First-principles data

crystal; symmetry; system; theory; result
cristobalite-like GeSe2; #122; Sr dopant on a Ge site; r2SCAN+rVV10; "closest strontium–selenium distance, charge state -2 2.92 Å; off-center displacement of Sr (charge state -2) 0.08 Å"
orthorhombic Sb2Se3; -; Sr dopant on a Sb site, substitutional on Wyckoff letter c (multiplicity 4), selenium coordination number 6, mean neighbour distance 2.95 Å; HSE; "closest strontium–selenium distance, charge state +1 3.05 Å; off-center displacement of Sr (charge state +1) 0.73 Å; closest strontium–selenium distance, charge state -1 3.07 Å; off-center displacement of Sr (charge state -1) 0.46 Å"